Calculated properties

Cu3K2Se4O12 (P-1, no. 2); HSE06; theoretical electronic gap between occupied and empty levels 3.264 eV; largest atomic spin magnetic moment 0.784 Bohr magnetons
CdCs2S2 (Ibam, no. 72), P-for-S substitution (P_S), substituted fraction x = 1/12; r2SCAN+D3(BJ)-ATM; theoretical electronic gap between occupied and empty levels 0.930 eV
ordered Sn0.25Ge0.375Si0.375 (P3m1, no. 156), Al-for-Ge substitution (Al_Ge) (next to 3 Si and 1 Sn), with 8.33% aluminum and -1.5% equibiaxial strain parallel to (0001) in the ordered crystal's frame; AM05; theoretical electronic gap between occupied and empty levels 0.000 eV
BaTiNiP2 (I-4m2), Al substituting for Ni, 1 in 5; r2SCAN; theoretical electronic gap between occupied and empty levels 0.000 eV
SnZrS2Se2 (P-1, no. 2), Bi-for-Sn substitution (Bi_Sn), substituted fraction x = 1/4; HSE06+D3(BJ); theoretical electronic gap between occupied and empty levels 0.000 eV
Zn2CdSTe2 (C222, no. 21), neutral Te antisite on the Cd site (Te_Cd), 24-atom simulation cell; r2SCAN; theoretical electronic gap between occupied and empty levels 0.000 eV
TeO3 (tellurium(VI) oxide) (R-3c, no. 167), Be-for-Te substitution (Be_Te), substituted fraction x = 1/8; DD-r2SCANH; theoretical electronic gap between occupied and empty levels 1.836 eV; total magnetization of the cell 4 Bohr magnetons; largest atomic spin magnetic moment 0.573 Bohr magnetons
Ni2GeO4 (nickel orthogermanate) (Fd-3m, no. 227), Pb-for-Ge substitution (Pb_Ge), substituted fraction x = 1/4; PBEsol; theoretical electronic gap between occupied and empty levels 0.000 eV
Cd4Hg3Te7 (P1), neutral Cd-on-Hg antisite (site 3 of 3), 28-atom cell; PBEsol; theoretical electronic gap between occupied and empty levels 0.072 eV
OsBa2HO6 (Cm, no. 8), neutral missing O atom (v_O) (site 1 of 5), 30-atom simulation cell; HSEsol (remark: not the ground state); theoretical electronic gap between occupied and empty levels 1.351 eV; total magnetization of the cell 3 Bohr magnetons; largest atomic spin magnetic moment 0.452 Bohr magnetons
ordered Zr0.5Ti0.5SnSe4 (P3m1, no. 156), neutral missing Sn atom (v_Sn) (site 2 of 2), 48-atom simulation cell; r2SCAN+D3(BJ) (remark: doubtful: the moment doesn't fit the electron count, so bands are partly filled on this k-mesh); theoretical electronic gap between occupied and empty levels 0.000 eV
ordered In0.875Ga0.125Te0.25Se0.75 (P3m1, no. 156), neutral Ga antisite on the Se site (Ga_Se) (site 6 of 6), 48-atom simulation cell; LDA; theoretical electronic gap between occupied and empty levels 0.000 eV
SnPb4SeTe4 (R-3m, no. 166), Ga-for-Sn substitution (Ga_Sn), substituted fraction x = 1/4; PBEsol; theoretical electronic gap between occupied and empty levels 0.000 eV
rutile plumbic oxide, Fe-for-Pb substitution (Fe_Pb), substituted fraction x = 1/8; HSE12s; theoretical electronic gap between occupied and empty levels 0.160 eV; total magnetization of the cell 4 Bohr magnetons; largest atomic spin magnetic moment 3.873 Bohr magnetons
GeSi11 (Fmm2, no. 42), neutral missing Si atom (v_Si) (site 8 of 8), 36-atom simulation cell; HSE06; theoretical electronic gap between occupied and empty levels 0.000 eV
stannite Cu2CdSnSe4 (I-42m); PBE0; theoretical electronic gap between occupied and empty levels 1.308 eV
InAl2As2Sb (P3m1), Zn substituting for In (next to 1 As and 3 Sb), 1 in 8; r2SCAN+D4 (remark: doubtful: the moment doesn't fit the electron count, so bands are partly filled on this k-mesh); theoretical electronic gap between occupied and empty levels 0.000 eV
CdHg3Se4 (I-42m), In substituting for Cd, 1 in 4; HSE06; theoretical electronic gap between occupied and empty levels 0.000 eV
CdSnO2 (Pmm2); HSE06+D3(BJ) (remark: doubtful: a label or description may not fit the structure that was computed); theoretical electronic gap between occupied and empty levels 1.173 eV
Ti2Si5C7 (R3m, no. 160), P-for-Si substitution (P_Si) (site 2 of 5), x_P = 5%; HSE06; theoretical electronic gap between occupied and empty levels 0.000 eV
AlCoMn2 (F-43m, no. 216), Ga-for-Co substitution (Ga_Co), substituted fraction x = 1/8; MS0; theoretical electronic gap between occupied and empty levels 0.000 eV
ordered In0.375Ga0.625Sb (Pmm2, no. 25), neutral missing Sb atom (v_Sb) (site 1 of 6), 32-atom simulation cell; SG4; theoretical electronic gap between occupied and empty levels 0.000 eV
FeAs2O (Pmc21, no. 26); evGW0@r2SCAN (remark: doubtful); theoretical electronic gap between occupied and empty levels 0.388 eV
CdSnSe2 (P-1), neutral Sn vacancy (site 1 of 2), 24-atom cell; r2SCAN+rVV10; theoretical electronic gap between occupied and empty levels 0.000 eV
Fe2MgP2O8 (P1, no. 1), neutral interstitial Mg (Mg_i), 26-atom simulation cell; r2SCANh; theoretical electronic gap between occupied and empty levels 1.248 eV; total magnetization of the cell 14 Bohr magnetons; largest atomic spin magnetic moment 3.679 Bohr magnetons
ZnVMg6O8 (P4/mmm, no. 123); HSE06; theoretical electronic gap between occupied and empty levels 1.699 eV; largest atomic spin magnetic moment 2.381 Bohr magnetons
Ga6As5Sb (P3m1); vdW-DF2; theoretical electronic gap between occupied and empty levels 0.000 eV
Zn4Hg2SeTe5 (P3m1, no. 156); PBEsol; theoretical electronic gap between occupied and empty levels 0.000 eV
Al4Ga2AsSb5 (P3m1, no. 156); LDA; theoretical electronic gap between occupied and empty levels 0.183 eV
ordered HfSnS1.5Se2.5 (P3m1, no. 156), As-for-Se substitution (As_Se) (site 3 of 5), substituted fraction x = 1/15; r2SCAN; theoretical electronic gap between occupied and empty levels 0.000 eV
Zn3Hg3Se2Te4 (Cm, no. 8); LDA (remark: doubtful: the k-points may have missed a band edge, or a crossing of bands); theoretical electronic gap between occupied and empty levels 0.077 eV
monocalcium silicate-walstromite, Ag-for-Ca substitution (Ag_Ca) (site 1 of 3), substituted fraction x = 1/6; DD-PBE0; theoretical electronic gap between occupied and empty levels 4.152 eV; total magnetization of the cell 1 Bohr magnetons; largest atomic spin magnetic moment 0.630 Bohr magnetons